Calculated properties

compound  space group  case  method  remark  result  experimental value
η-Fe2C  -  magnetic ordering: ferromagnetic  WC  -  average DOS within approximately ±0.2 eV of the Fermi level 0.812 states/eV per atom; spin polarisation in the vicinity of the Fermi level -50.40 %; maximum local spin moment 1.520 μB  -
trigonal Pb2Ti2Te5  P-3m1  -  r2SCAN+rVV10  -  average DOS within approximately ±0.2 eV of the Fermi level 0.593 states/eV per atom  -
cubic Mn3AlC  Pm-3m  -  revPBE  -  average DOS within approximately ±0.2 eV of the Fermi level 0.918 states/eV per atom; spin polarisation in the vicinity of the Fermi level -35.61 %; maximum local spin moment 1.565 μB  ordered moment = 1.25 μB (perovskite type, for Mn)
VSe2  -  ultrathin sheet  GGA-PBEsol  doubtful  average DOS within approximately ±0.2 eV of the Fermi level 0.728 states/eV per atom; maximum local spin moment 0.261 μB  -
V2NbN3  P-3m1  on the lattice of Hf2NbN3  GGA-PBEsol  -  average DOS within approximately ±0.2 eV of the Fermi level 0.946 states/eV per atom  -
tetragonal CeLaFe2Pb2  P4mm  -  GGA-PBEsol  doubtful  average DOS within approximately ±0.2 eV of the Fermi level 1.861 states/eV per atom; spin polarisation in the vicinity of the Fermi level -49.61 %; maximum local spin moment 1.926 μB  -
trigonal Zr2MoN3  P-3m1  biaxially strained by +2% in the (0001) plane, cell otherwise fixed  GGA-PBEsol  -  average DOS within approximately ±0.2 eV of the Fermi level 0.561 states/eV per atom; total energy per atom referenced to zero strain 15.93 meV atom⁻¹; average of the two in-plane principal stresses (tension taken as positive) 11.20 GPa  -
orthorhombic ordered Ta0.75Nb0.25C  Cmmm  -  DFT-LDA  -  average DOS within approximately ±0.2 eV of the Fermi level 0.326 states/eV per atom  -
trigonal Pb5SiC2  P3m1  -  r²SCAN  -  average DOS within approximately ±0.2 eV of the Fermi level 0.476 states/eV per atom  -
hexagonal TaZrS4  P-6m2  -  DFT-LDA  -  average DOS within approximately ±0.2 eV of the Fermi level 0.461 states/eV per atom  -
orthorhombic ordered Hf0.5Ti0.5N  Pmmn  biaxial ε∥ = -3%, (001) plane  DFT-LDA  -  average DOS within approximately ±0.2 eV of the Fermi level 0.353 states/eV per atom  -
PdTaNbS6  -  ultrathin sheet, uniaxial strain εxx = +3%, x ∥ shortest lattice vector  GGA-PBE  -  average DOS within approximately ±0.2 eV of the Fermi level 0.116 states/eV per atom; total energy per atom referenced to zero strain 8.803 meV atom⁻¹; 2D uniaxial stress σ (positive in tension) 2.882 N/m  -
PdNiGeSi  Pm  -  DFT-LDA  -  average DOS within approximately ±0.2 eV of the Fermi level 0.257 states/eV per atom  -
tetragonal NiFeSe2  P-4m2  -  r²SCAN  not the ground state  average DOS within approximately ±0.2 eV of the Fermi level 0.833 states/eV per atom; mean Fermi velocity ⟨vF⟩ 2.837 10⁵ m/s; spin polarisation in the vicinity of the Fermi level -4.19 %; maximum local spin moment 2.948 μB  -
hexagonal WPF  P-6m2  -  rev-vdW-DF2  -  average DOS within approximately ±0.2 eV of the Fermi level 0.914 states/eV per atom  -
Fe2RuPd  Pmmm  on the lattice of Fe2CoPd  GGA-PBE  -  average DOS within approximately ±0.2 eV of the Fermi level 1.269 states/eV per atom; mean Fermi velocity ⟨vF⟩ 2.400 10⁵ m/s; spin polarisation in the vicinity of the Fermi level -22.95 %; maximum local spin moment 2.403 μB  -
face-centered cubic Ir  -  -  WC  -  average DOS within approximately ±0.2 eV of the Fermi level 0.912 states/eV per atom; mean Fermi velocity ⟨vF⟩ 7.899 10⁵ m/s  -
orthorhombic ordered NbAs0.5P0.5  Imm2  biaxial ε∥ = -0.5%, (001) plane  GGA-PBEsol  doubtful  average DOS within approximately ±0.2 eV of the Fermi level 0.188 states/eV per atom  -
cubic ZrMn2  Fd-3m  lattice fixed to that of ZrV2  GGA-PBE  -  average DOS within approximately ±0.2 eV of the Fermi level 1.160 states/eV per atom; spin polarisation in the vicinity of the Fermi level 50.89 %; maximum local spin moment 1.288 μB  -
tetragonal Ti2HfCN2  I4/mmm  -  r²SCAN  -  average DOS within approximately ±0.2 eV of the Fermi level 0.364 states/eV per atom  -
cubic Li3Ge  Fm-3m  lattice fixed to that of Li3Pb  GGA-PBEsol  -  average DOS within approximately ±0.2 eV of the Fermi level 0.398 states/eV per atom; mean Fermi velocity ⟨vF⟩ 6.654 10⁵ m/s; VRH shear modulus G 14.20 GPa; Young's modulus (Voigt–Reuss–Hill average) 31.99 GPa; C11 21.27 GPa; C12 10.80 GPa  -
cubic TiPdAgIn  F-43m  -  GGA-PBE  -  average DOS within approximately ±0.2 eV of the Fermi level 0.602 states/eV per atom; mean Fermi velocity ⟨vF⟩ 3.124 10⁵ m/s  -
hexagonal YHf2Zr  P-6m2  under an applied pressure of 1.5 GPa  LAK  -  average DOS within approximately ±0.2 eV of the Fermi level 0.791 states/eV per atom; mean Fermi velocity ⟨vF⟩ 3.144 10⁵ m/s  -
Cu2Bi  P63/mmc  at 6 GPa  GGA-PBE  -  average DOS within approximately ±0.2 eV of the Fermi level 0.366 states/eV per atom  -
cubic WCoNi2  F-43m  -  GGA-PBE  -  average DOS within approximately ±0.2 eV of the Fermi level 1.131 states/eV per atom; mean Fermi velocity ⟨vF⟩ 2.007 10⁵ m/s  -
rhombohedral ordered Hf0.5Zr0.5C  R-3m  under an applied pressure of 2.5 GPa  GGA-PBE  -  average DOS within approximately ±0.2 eV of the Fermi level 0.147 states/eV per atom  -
rhombohedral HfZrWMo3  R3m  biaxial ε∥ = -3%, (0001) plane  r²SCAN  -  average DOS within approximately ±0.2 eV of the Fermi level 0.454 states/eV per atom  -
trigonal Pt2Al3  P-3m1  -  revTPSS  -  average DOS within approximately ±0.2 eV of the Fermi level 0.177 states/eV per atom  -
hexagonal WReSe4  P-6m2  -  rev-vdW-DF2  -  average DOS within approximately ±0.2 eV of the Fermi level 0.588 states/eV per atom; spin polarisation in the vicinity of the Fermi level 11.88 %; maximum local spin moment 0.339 μB  -
Pb2RuSnO6  P4/mmm  -  r²SCAN  doubtful  average DOS within approximately ±0.2 eV of the Fermi level 0.199 states/eV per atom; maximum local spin moment 1.436 μB  -
NiAs-type TiS  -  biaxial ε∥ = +2.25%, (0001) plane  r²SCAN  -  average DOS within approximately ±0.2 eV of the Fermi level 0.778 states/eV per atom; mean Fermi velocity ⟨vF⟩ 2.802 10⁵ m/s; total energy per atom referenced to zero strain 10.26 meV atom⁻¹; average of the two in-plane principal stresses (tension taken as positive) 4.375 GPa  -
hexagonal IrCo7  P-6m2  biaxial ε∥ = -1.5%, (0001) plane  GGA-PBEsol  -  average DOS within approximately ±0.2 eV of the Fermi level 0.927 states/eV per atom; spin polarisation in the vicinity of the Fermi level -37.95 %; maximum local spin moment 1.727 μB; total energy per atom referenced to zero strain 10.21 meV atom⁻¹; average of the two in-plane principal stresses (tension taken as positive) -9.406 GPa  -